{"formula": "diamond cubic Si", "sg": "Fd-3m", "case": "Al on Si's site next to N on Si's site, charge -1, spin 1/2, about Cs symmetry, nucleus: Si with 4 Si at 2.35 to 2.36 Å, 5.84 Å from the atom with the most spin, mean of 2 alike", "xc": "DD-PBE0 on HSE06 geometries", "local spin population from Voronoi analysis [electrons]": 0.019}
{"formula": "α-quartz SiO2", "sg": "P3221", "case": "nearest-neighbor F_i–As_Si pair, charge -1, spin 1/2, about C1 symmetry, nucleus: F with 1 As at 1.84 Å, part of the defect, 1.84 Å from the atom with the most spin", "xc": "r2SCAN on HSE06 geometries", "remark": "this charge is never the stable one", "local spin population from Voronoi analysis [electrons]": 0.085}
{"formula": "4H-SiC", "sg": "P63mc", "case": "nearest-neighbor V_Si–V_C pair, 4H polytype, charge -1, spin 1/2, on the quasi-cubic site of C and the quasi-cubic site of Si, about Cs symmetry, nucleus: Si with 4 C at 1.82 to 1.90 Å, 1.82 Å from the atom with the most spin, mean of 2 alike", "xc": "DD-PBE0 on HSE06 geometries", "local spin population from Voronoi analysis [electrons]": 0.008}
{"formula": "beta-Si3N4", "case": "nearest-neighbor O_i–V_Si pair, charge +3, spin 1/2, about C1 symmetry, nucleus: Si with 4 N at 1.71 to 1.89 Å, 2.91 Å from the atom with the most spin", "xc": "r2SCAN on HSE06 geometries", "local spin population from Voronoi analysis [electrons]": 0.011}
{"formula": "monoclinic ZrO2", "sg": "P21/c", "case": "Ti on Zr's site, charge +1, spin 1/2, about C1 symmetry, nucleus: Ti with 7 O at 1.86 to 2.29 Å, part of the defect, 2.07 Å from the atom with the most spin", "xc": "PBEsol on HSE06 geometries", "remark": "a lower, rearranged state exists", "local spin population from Voronoi analysis [electrons]": -0.027}
{"formula": "baddeleyite-type HfO2", "case": "nearest-neighbor V_O–Ti_Hf pair, charge -2, spin 1, on the O site with 4 Hf at a mean 2.20 Å, about C1 symmetry, nucleus: Hf with 6 O at 2.03 to 2.26 Å, 3.41 Å from the atom with the most spin", "xc": "HSE06", "local spin population from Voronoi analysis [electrons]": 0.018, "integrated d spin density inside the atomic PAW sphere [electrons]": 0.009}
{"formula": "tetragonal SrTiO3", "sg": "I4/mcm", "case": "vacancy of Ti, charge -1, spin 1/2, about C1 symmetry, nucleus: Sr with 12 O at 2.50 to 2.94 Å, 2.5 Å from the atom with the most spin", "xc": "HSE06", "remark": "this charge is never the stable one; the state is in doubt; some of the distortion may be the host's own", "local spin population from Voronoi analysis [electrons]": 0.000, "local s-channel spin population (PAW-sphere projection) [electrons]": -0.001, "integrated d spin density inside the atomic PAW sphere [electrons]": -0.001}
{"formula": "InGaZnO4", "sg": "P2/m", "case": "nearest-neighbor O_i–Si_Ga pair, Ga and Zn ordered in rows, charge 0, spin 1/2, about C1 symmetry, nucleus: In with 6 O at 2.14 to 2.26 Å, 3.59 Å from the atom with the most spin", "xc": "PBEsol on HSE06 geometries", "remark": "this charge is never the stable one", "local spin population from Voronoi analysis [electrons]": 0.000}